Calculated properties

| Crystal | Symmetry | Theory | Result |
|---|---|---|---|
| Al2GaMgSr | Imm2, no. 44 | SevenNet-l3i5 (machine-learned potential) | isotropic shear modulus μ (Hill approximation) 19.60 GPa; aggregate Young's modulus Y (VRH) 51.43 GPa; Poisson's ratio from the Hill-averaged bulk and shear moduli 0.312; longitudinal wave speed c_L in a polycrystal 4.602 km s⁻¹; speed of sound (shear waves, polycrystal) 2.407 km s⁻¹; elastic Debye temperature θ_D 281.4 K |
| Ga2Na2SeTe3 | C2, no. 5 | SevenNet-l3i5 (machine-learned potential) | isotropic shear modulus μ (Hill approximation) 5.31 GPa; aggregate Young's modulus Y (VRH) 14.72 GPa; Poisson's ratio from the Hill-averaged bulk and shear moduli 0.385; longitudinal wave speed c_L in a polycrystal 2.647 km s⁻¹; speed of sound (shear waves, polycrystal) 1.143 km s⁻¹; elastic Debye temperature θ_D 119.8 K |
| AlInBSb3 | Pmn2_1, no. 31 | PET-OMAD-S (machine-learned potential) | isotropic shear modulus μ (Hill approximation) 28.27 GPa; aggregate Young's modulus Y (VRH) 72.67 GPa; Poisson's ratio from the Hill-averaged bulk and shear moduli 0.285; empirically estimated Vickers hardness 4.268 GPa; longitudinal wave speed c_L in a polycrystal 4.152 km s⁻¹; speed of sound (shear waves, polycrystal) 2.275 km s⁻¹ |
| Ge4S2SeTe | Cm | GGA-PBEsol | isotropic shear modulus μ (Hill approximation) 24.78 GPa; aggregate Young's modulus Y (VRH) 62.85 GPa; Poisson's ratio from the Hill-averaged bulk and shear moduli 0.268; longitudinal wave speed c_L in a polycrystal 3.836 km s⁻¹; speed of sound (shear waves, polycrystal) 2.159 km s⁻¹ |
| Al4HgSb4S | R3m, no. 160 | PET-OMat-S (machine-learned potential) | isotropic shear modulus μ (Hill approximation) 24.74 GPa; aggregate Young's modulus Y (VRH) 63.23 GPa; second-order elastic constant C11 83.49 GPa; second-order elastic constant C12 29.49 GPa; second-order elastic constant C13 26.51 GPa; second-order elastic constant C33 94.86 GPa |
| As3PS6 | P2_1, no. 4 | rVV10 | isotropic shear modulus μ (Hill approximation) 11.79 GPa; aggregate Young's modulus Y (VRH) 29.91 GPa; highest zone-center phonon frequency of the computed cell 438.5 cm-1; enthalpy of mixing ΔH_mix from the P21/c end members As2S3 and P2S3 -1.018 meV atom⁻¹; Poisson's ratio from the Hill-averaged bulk and shear moduli 0.269 |
| Na4PdPtH4 | Cmmm | PET-MAD-S 1.6 (machine-learned potential) | isotropic shear modulus μ (Hill approximation) 16.84 GPa; aggregate Young's modulus Y (VRH) 42.51 GPa; Poisson's ratio from the Hill-averaged bulk and shear moduli 0.262; longitudinal wave speed c_L in a polycrystal 3.332 km s⁻¹; speed of sound (shear waves, polycrystal) 1.892 km s⁻¹; elastic Debye temperature θ_D 259.6 K |
| FrBiCl6 | R-3 | GGA-PBEsol | isotropic shear modulus μ (Hill approximation) 2.98 GPa; aggregate Young's modulus Y (VRH) 7.98 GPa; second-order elastic constant C11 12.69 GPa; second-order elastic constant C12 5.17 GPa; second-order elastic constant C13 4.03 GPa |
| Mg4Ag3In | P4/mmm | PET-OMAD-S (machine-learned potential) | isotropic shear modulus μ (Hill approximation) 19.62 GPa; aggregate Young's modulus Y (VRH) 53.13 GPa; second-order elastic constant C11 107.0 GPa; second-order elastic constant C12 18.39 GPa; second-order elastic constant C13 58.60 GPa; second-order elastic constant C33 62.27 GPa |
| MgAs3P | Pc | BEEF-vdW | isotropic shear modulus μ (Hill approximation) 28.19 GPa; aggregate Young's modulus Y (VRH) 70.23 GPa; highest zone-center phonon frequency of the computed cell 360.1 cm-1; enthalpy of mixing ΔH_mix from the P21/c end members MgP4 and MgAs4 26.91 meV atom⁻¹; Poisson's ratio from the Hill-averaged bulk and shear moduli 0.245; longitudinal wave speed c_L in a polycrystal 4.578 km s⁻¹ |
| Zn2PdMo | P4/mmm, no. 123 | PET-OMat-S (machine-learned potential) | isotropic shear modulus μ (Hill approximation) 55.82 GPa; aggregate Young's modulus Y (VRH) 149.0 GPa; second-order elastic constant C11 264.9 GPa; second-order elastic constant C12 87.03 GPa; second-order elastic constant C13 119.4 GPa; second-order elastic constant C33 181.9 GPa |
| Pb8SSe6Te | Cmmm | PET-OMAD-S (machine-learned potential) | isotropic shear modulus μ (Hill approximation) 22.31 GPa; aggregate Young's modulus Y (VRH) 57.84 GPa; Poisson's ratio from the Hill-averaged bulk and shear moduli 0.296; longitudinal wave speed c_L in a polycrystal 3.048 km s⁻¹; speed of sound (shear waves, polycrystal) 1.641 km s⁻¹; elastic Debye temperature θ_D 178.2 K |
| InPtAu2 | I4/mmm, no. 139 | PET-MAD-S 1.6 (machine-learned potential) | isotropic shear modulus μ (Hill approximation) 24.97 GPa; aggregate Young's modulus Y (VRH) 70.33 GPa; second-order elastic constant C11 158.6 GPa; second-order elastic constant C12 134.1 GPa; second-order elastic constant C13 105.2 GPa; second-order elastic constant C33 151.2 GPa |
| Hf3Ta2Zr | P4/mmm, no. 123 | SevenNet-0 (machine-learned potential) | isotropic shear modulus μ (Hill approximation) 2.07 GPa; aggregate Young's modulus Y (VRH) 6.16 GPa; second-order elastic constant C11 132.8 GPa; second-order elastic constant C12 112.1 GPa; second-order elastic constant C13 107.7 GPa; second-order elastic constant C33 104.5 GPa |
| SnInYSrO6 | R3, no. 146 | GGA-PBEsol | isotropic shear modulus μ (Hill approximation) 54.97 GPa; aggregate Young's modulus Y (VRH) 145.5 GPa; second-order elastic constant C11 236.2 GPa; second-order elastic constant C12 118.4 GPa; second-order elastic constant C13 92.35 GPa |
| AgAlGeO4 | I-4 | MACE-MPA-0 (machine-learned potential) | isotropic shear modulus μ (Hill approximation) 25.58 GPa; aggregate Young's modulus Y (VRH) 67.21 GPa; second-order elastic constant C11 95.86 GPa; second-order elastic constant C12 37.83 GPa; second-order elastic constant C13 48.68 GPa; second-order elastic constant C33 79.18 GPa |